DFT results

FePtNi2 (No. 123) | HSE | computed band gap: 0.00 eV
AgCuGa2O4 (No. 187), -3.6% (0001) biaxial strain, out-of-plane dimension fixed | HSE (remark: without LO-TO splitting) | top zone-centre optical mode: 792 1/cm
SrTiPt2Ga (I-4m2) | HISS | lowest zone-centre optic mode frequency (negative when imaginary): 96.45 1/cm
LaPtGe2As (No. 107) | OFR2 | electronic DOS in a window of about ±0.2 eV centered on the Fermi energy: 0.314 states/eV per atom
K3Sc2AlSb3H3 (No. 146), in the unit cell of Rb3Sc2AlSb3H3 | MS1 | computed band gap: 1.80 eV
La2Al2S (No. 166) | r²SCAN | formation energy from the elements: -1.29 eV atom⁻¹
Zn2GaBiO6 (No. 146) | GGA-PBEsol | G_VRH: 66.72 GPa | modulus of elasticity (Hill average): 177.3 GPa | c11: 293.9 GPa | c12: 146.5 GPa | c13: 112.5 GPa
InSnCu4 (No. 216) | r²SCAN (remark: without LO-TO splitting) | top zone-centre optical mode: 279 1/cm
MoPd4 (No. 87) | MEAM (force field) | lowest zone-centre optic mode frequency (negative when imaginary): 122.7 1/cm
MgTaPt2 (No. 25) | r²SCAN | electron-phonon coupling constant λ: 0.765 | electronic mean free path at room temperature: 5.151 nm
Cs2K2ZnP2 (No. 166), biaxial ε_∥ = -0.75%, (11-20) plane | r²SCAN | c: 25.59 Å | theoretical density: 2.917 g/cm3 | average nearest-neighbor distance: 2.870 Å | shortest center-to-vertex distance in the P coordination polyhedron: 2.195 Å | d_max from P to its first coordination shell: 2.195 Å | perpendicular strain ε_⊥ along the (11-20) normal: 0.494 %
Ca2H3Br (P-3m1) | SevenNet-0 (machine-learned potential) | mean atomic volume: 15.1 Å^3/atom
beta-Co2As2O7 (C2/m) | optB88-vdW+U | electron effective mass: 0.35 m_e
Rb2ZrCl4Br2 (No. 139) | PET-MAD-S 1.6+D3(BJ) (machine-learned potential) | mean atomic volume: 30.2 Å^3/atom
PtSe (R3m) | optB88-vdW | formation energy from the elements: -0.07 eV atom⁻¹
Ti2MoGa (No. 123) | r²SCAN | electronic DOS in a window of about ±0.2 eV centered on the Fermi energy: 0.612 states/eV per atom | average Fermi velocity: 3.864 10⁵ m/s | Drude plasma energy ħω_p averaged over directions: 4.249 eV | ħω_p,ab: 4.560 eV | c-axis Drude plasma frequency: 3.545 eV | orientation-averaged ρλ product: 12.28 10⁻¹⁶ Ω m²